{"formula": "Sc6CuSn2 intermetallic", "sg": "P-62m", "xc": "r²SCAN+rVV10", "net magnetization [μB/atom]": 0.5}
{"formula": "Al28Ta3O45 (aluminum tantalum oxide)", "sg": "P321", "xc": "r2SCAN", "net magnetization [μB/atom]": 0.0}
{"formula": "Hf6PtAlSb (hafnium platinum aluminum antimonide)", "sg": "P-6", "xc": "r2SCAN", "net magnetization [μB/atom]": 0.0}
{"formula": "WTe3O12", "sg": "R-3", "xc": "r²SCAN+rVV10", "net magnetization [μB/atom]": 0.0}
{"formula": "ZrCuSiAs-type SmMnAsO", "xc": "r2SCAN", "remark": "4f moments left out", "net magnetization [μB/atom]": 0.0}
{"formula": "Ti2Ge (titanium germanide)", "sg": "I4/mcm", "xc": "r2SCAN", "net magnetization [μB/atom]": 0.0}
{"formula": "BeGa2SiAs4", "sg": "I-42m", "xc": "r2SCAN", "net magnetization [μB/atom]": 0.0}
{"formula": "Cs3NaGe9 (cesium sodium germanide)", "sg": "P4", "xc": "r2SCAN", "net magnetization [μB/atom]": 0.0}